When Mn incorporated on the Si sublattice (MnSi) in 3C-silicon carbide (F-43m) (defect charge +1, spin moment 2 μ_B, concentration 1·10²⁰ cm⁻³, RTA solution at T = 300 K, neglecting scattering by free electrons and holes) is calculated with PBEsol (partly with r2SCAN force constants) + T-matrix and Boltzmann transport (remark: the same calculation in r2SCAN missed its lab check on dopants that give free carriers; the defect's scattering is probably a little low; leaves out scattering by the defect's spin or reorientation; may not be converged in the phonon mesh; from a small supercell, whose images affect the defect strongly), the phonon frequency (below which 50% of the heat is carried) is 3.3 THz and the phonon mean free path (below which 50% of the heat is carried) is 940 nm.